{"compound": "K2SSeTl", "space_group": "P21/m", "method": "r2SCAN+rVV10", "Tl 6s PDOS at EF (states/eV/Tl atom)": 0.13, "Tl 6p PDOS at EF (states/eV/Tl atom)": 0.052, "Se 4p PDOS at EF (states/eV/Se atom)": 0.20, "S 3p PDOS at EF (states/eV/S atom)": 0.076}
{"compound": "BaIrSn", "space_group": "P21/c", "method": "r2SCAN meta-GGA", "number of electrons in occupied 5p states per Sn atom": 3.1, "DOS-weighted average of E − EF over occupied Sn 5p states [eV]": -2.43}
{"compound": "CuGe2RhSr", "space_group": "I-4m2", "method": "r2SCAN meta-GGA", "G [GPa]": 38.3, "Young's modulus E [GPa]": 99.2, "transverse contraction ratio": 0.29, "density [g/cm³]": 7.01, "bulk modulus −V(∂P/∂V) [GPa]": 79.6, "universal elastic anisotropy index": 0.71}
{"compound": "CuRh2Zn", "space_group": "C2/m", "method": "r2SCAN meta-GGA", "ratio of absorption cross-section to particle volume for a small sphere suspended in water at wavelengths of 400 to 700 nm [μm²/μm³]": 16, "ratio of absorption cross-section to particle volume for a small sphere suspended in water at wavelengths of 700 to 1350 nm [μm²/μm³]": 3.2}